Formula & Symmetry & Case & Method & Remark & Result \\
\hline
an extra Ir atom in organosilicate glass (SiCOH) with one methyl group to three Si & - & charge +1, Fermi level at mid-gap, mean over cells' lowest sites & r²SCAN & not checked against measurements; the glass is a bond-switching model & solution energy (against bulk Ir) 4.56 eV; solution energy (against a free Ir atom) -2.55 eV \\
orthorhombic TiSi2 & Fddd, #70 & iridium diffusing by the vacancy mechanism, starting from Ir_Si + V_Si, lowest-energy pair with Ir moved to the Ti site, axes a < b < c & RPBE on r²SCAN geometries & not checked against measurements; the host rearranges differently round the pair and the lone vacancy & solute-vacancy binding energy (positive if they attract) 1.14 eV \\
rhombohedral LaAlO3 & R-3c & F on O's site next to Mg on Al's site, in its lowest form at each charge & HSE & rough, as the host's stress is far from linear; the supercell may bias an open shell's anisotropy; not checked against measurements & lowest principal value of the elastic dipole (positive if it expands the crystal) (charge +2, Fermi level at the valence band top) 5.3 eV; middle principal value of the elastic dipole (positive if it expands the crystal) (charge +2, Fermi level at the valence band top) 11.3 eV; highest principal value of the elastic dipole (positive if it expands the crystal) (charge +2, Fermi level at the valence band top) 17.9 eV \\
SiO2 (amorphous, OH coverage 4.1 nm⁻²) & - & reaction (O)2ZrCl2* + H2O → (O)2ZrCl(OH)* + HCl (co-reactant's ligand exchange; following O-H* + ZrCl4 → O-ZrCl3* + HCl and then O-H* + O-ZrCl3* → (O)2ZrCl2* + HCl; the grafted Zr is bonded to two O and one OH of the surface), slab area 1.45 nm² per cell & transition-state theory on rev-vdW-DF2//r²SCAN+rVV10 & r2SCAN+rVV10 missed its lab check on barriers; one patch of a glass that a learned potential made; the products lie above the transition state & log10 of the rate of crossing the barrier in s⁻¹ (from the gas at 1 Torr, per free site, 200 °C) 3.9; log10 of the rate of crossing the barrier in s⁻¹ (from the gas at 1 Torr, per free site, 300 °C) 3.5; log10 of the rate of crossing the barrier in s⁻¹ (from the gas at 1 Torr, per free site, 400 °C) 3.3; log10 of the rate constant of crossing the barrier in s⁻¹ (from the adsorbed state, 100 °C) 2.1; log10 of the rate constant of crossing the barrier in s⁻¹ (from the adsorbed state, 200 °C) 4.1; log10 of the rate constant of crossing the barrier in s⁻¹ (from the adsorbed state, 300 °C) 5.4 \\
zincblende GaAs & F-43m, #216 & iron interstitial, lowest-energy structure taken separately for each charge & HSE & - & lowest principal value of the elastic dipole (positive if it expands the crystal) (charge +1, Fermi level at the valence band top) 3.6 eV; middle principal value of the elastic dipole (positive if it expands the crystal) (charge +1, Fermi level at the valence band top) 3.6 eV; highest principal value of the elastic dipole (positive if it expands the crystal) (charge +1, Fermi level at the valence band top) 4.8 eV \\
baddeleyite-type HfO2 & - & aluminum replacing hafnium paired with a copper interstitial, charge +1, spin 1/2, about C1 symmetry, nucleus: O with 1 Cu at 1.95 Å and 3 Hf at 2.14 to 2.23 Å, 1.95 Å from the atom with the most spin & DD-PBE0 on HSE06 geometries & - & isotropic ¹⁷O hyperfine coupling a -38.2 MHz; axial ¹⁷O hyperfine coupling b (A∥ = a + 2b) -15.5 MHz; quadrupole coupling eQVzz/h of ¹⁷O -3.18 MHz; net spin on the atom (in its Voronoi cell) 0.085 electrons \\
tetragonal NbAl3 & I4/mmm, #139 & hafnium replacing niobium, chemical-potential range limited by precipitation of the pure elements or by vacancies forming spontaneously, without other compounds as competing phases & PBEsol on r²SCAN geometries & not checked against measurements & solution energy (Nb-rich, Hf from bulk Hf) 0.27 eV; solution energy (Al-rich, Hf from bulk Hf) -1.43 eV \\
the aqueous cleavage of the Si-O bond of Si(OH)2F-OSi(OH)3 (a cluster model of SiO2) by HF & - & no further explicit waters, etchant at 1 mol/L, associative path & LC-ωPBE-D3(BJ)/SMD//B3LYP-D4 & this method missed its lab check & Gibbs energy barrier at 25 °C (largest rise from the reactants or any minimum reached first) 94.8 kJ/mol; log10 of the Eyring rate per bond in s⁻¹ (25 °C, 1 mol/L of etchant) -3.8 \\